Calculated properties

r2SCAN gives Sc$_2$PS (space group No. 123) (remark: doubtful) an energy of mixing from ScS and ScP in the Fm-3m structure of -54.73 meV/atom.